Simulation summary

DFT (PBEsol) predicts that Zr6CSn [R-3] has a C33 of 193.9 GPa, a C44 of 47.18 GPa, a polycrystalline Poisson's ratio ν (Hill average) of 0.309, a longitudinal acoustic velocity (polycrystalline average) of 5.017 km/s, a transverse wave speed c_T in a polycrystalline solid of 2.636 km/s and a Debye temperature from elastic constants of 322.0 K.
DFT (PBEsol) gives CaTiH4 [R-3m] a C33 of 187.5 GPa, a C44 of 55.73 GPa, a polycrystalline Poisson's ratio ν (Hill average) of 0.260, a longitudinal acoustic velocity (polycrystalline average) of 7.369 km/s, a transverse wave speed c_T in a polycrystalline solid of 4.198 km/s and a Debye temperature from elastic constants of 664.1 K.
DFT (r2SCAN) predicts that TaTi5Pt2 [P-4m2] has a C33 of 328.2 GPa, a C44 of 67.53 GPa, a polycrystalline Poisson's ratio ν (Hill average) of 0.309, a longitudinal acoustic velocity (polycrystalline average) of 5.237 km/s, a transverse wave speed c_T in a polycrystalline solid of 2.751 km/s and a Debye temperature from elastic constants of 363.2 K.
DFT (PBEsol) gives RuCoCu2Al6 [P3m1] a C33 of 287.7 GPa, a C44 of 76.66 GPa, a polycrystalline Poisson's ratio ν (Hill average) of 0.254, a longitudinal acoustic velocity (polycrystalline average) of 6.793 km/s, a transverse wave speed c_T in a polycrystalline solid of 3.900 km/s and a Debye temperature from elastic constants of 529.7 K.
DFT (r2SCAN) gives Ba2Pt2Pd2Sb3 [I-4m2] a C33 of 135.5 GPa, a C44 of 31.11 GPa, a polycrystalline Poisson's ratio ν (Hill average) of 0.335, a longitudinal acoustic velocity (polycrystalline average) of 3.684 km/s, a transverse wave speed c_T in a polycrystalline solid of 1.834 km/s and a Debye temperature from elastic constants of 207.8 K.
DFT (PBEsol) predicts that V2Co [I4/mcm] has a C33 of 401.8 GPa, a C44 of 74.15 GPa, a polycrystalline Poisson's ratio ν (Hill average) of 0.357, a longitudinal acoustic velocity (polycrystalline average) of 6.624 km/s, a transverse wave speed c_T in a polycrystalline solid of 3.127 km/s and a Debye temperature from elastic constants of 455.0 K.
DFT (PBEsol) gives ZnPbO3 [R32] a C33 of 187.0 GPa, a C44 of 37.94 GPa, a polycrystalline Poisson's ratio ν (Hill average) of 0.362, a longitudinal acoustic velocity (polycrystalline average) of 4.861 km/s, a transverse wave speed c_T in a polycrystalline solid of 2.257 km/s and a Debye temperature from elastic constants of 327.6 K.
DFT (r2SCAN) gives Sc3Au2In [P4/mmm] a C33 of 110.3 GPa, a C44 of 54.83 GPa, a polycrystalline Poisson's ratio ν (Hill average) of 0.339, a longitudinal acoustic velocity (polycrystalline average) of 4.048 km/s, a transverse wave speed c_T in a polycrystalline solid of 1.998 km/s and a Debye temperature from elastic constants of 244.2 K.
HISS gives Rb2NiCl5 [I4mm] a C33 of 17.82 GPa, a C44 of 6.98 GPa, a max. atomic spin moment m_s of 1.023 μ_B, a polycrystalline Poisson's ratio ν (Hill average) of 0.282, a longitudinal acoustic velocity (polycrystalline average) of 2.669 km/s and a transverse wave speed c_T in a polycrystalline solid of 1.471 km/s.
hybrid DFT (HSE06) predicts that SrY3Mg4 [P4/mmm] has a C33 of 46.58 GPa, a C44 of 34.44 GPa, a polycrystalline Poisson's ratio ν (Hill average) of 0.258, a longitudinal acoustic velocity (polycrystalline average) of 4.510 km/s, a transverse wave speed c_T in a polycrystalline solid of 2.575 km/s and a Debye temperature from elastic constants of 274.9 K.
hybrid DFT (HSE06) gives MgCdSe2 [I-42d] a C33 of 63.80 GPa, a C44 of 24.38 GPa, a polycrystalline Poisson's ratio ν (Hill average) of 0.347, a longitudinal acoustic velocity (polycrystalline average) of 4.039 km/s, a transverse wave speed c_T in a polycrystalline solid of 1.952 km/s and a Debye temperature from elastic constants of 216.3 K.
hybrid DFT (HSE06) predicts that Ca2TaPt4Si3 [P-4m2] has a C33 of 237.6 GPa, a C44 of 62.15 GPa, a polycrystalline Poisson's ratio ν (Hill average) of 0.375, a longitudinal acoustic velocity (polycrystalline average) of 4.370 km/s, a transverse wave speed c_T in a polycrystalline solid of 1.952 km/s and a Debye temperature from elastic constants of 250.8 K.
hybrid DFT (HSE06) predicts that CaFeCoC2 [I-4m2] has a C33 of 200.2 GPa, a C44 of 33.52 GPa, a polycrystalline Poisson's ratio ν (Hill average) of 0.252, a longitudinal acoustic velocity (polycrystalline average) of 7.104 km/s, a transverse wave speed c_T in a polycrystalline solid of 4.091 km/s and a Debye temperature from elastic constants of 600.7 K.
DFT (r2SCAN) predicts that Rb3K2LiAs2 [R-3m] (in the unit cell of Rb3K2LiSb2) has a C33 of 15.24 GPa, a C44 of 3.26 GPa, a polycrystalline Poisson's ratio ν (Hill average) of 0.234, a longitudinal acoustic velocity (polycrystalline average) of 2.332 km/s, a transverse wave speed c_T in a polycrystalline solid of 1.374 km/s and a Debye temperature from elastic constants of 132.8 K.
DFT (PBEsol) predicts that Rh2Pt2Ni3Al7 [P4/mmm] has a C33 of 221.5 GPa, a C44 of 111.2 GPa, a polycrystalline Poisson's ratio ν (Hill average) of 0.345, a longitudinal acoustic velocity (polycrystalline average) of 5.638 km/s, a transverse wave speed c_T in a polycrystalline solid of 2.740 km/s and a Debye temperature from elastic constants of 391.0 K.
DFT (r2SCAN) gives AgAl2Se4 [P-42m] (in the unit cell of AgAl2Te4) a C33 of 18.36 GPa, a C44 of 12.72 GPa, a polycrystalline Poisson's ratio ν (Hill average) of 0.131, a longitudinal acoustic velocity (polycrystalline average) of 2.750 km/s, a transverse wave speed c_T in a polycrystalline solid of 1.792 km/s and a Debye temperature from elastic constants of 184.3 K.